NaYHgCl6 (#163)
functional: r²SCAN+rVV10
shortest Y–Cl bond length: 2.64 Å
shortest Hg–Cl bond length: 2.68 Å
shortest Na–Cl bond length: 2.80 Å

HgSn4Se8 (#166)
functional: r²SCAN+rVV10
shortest Sn–Se bond length: 2.74 Å
shortest Hg–Se bond length: 2.82 Å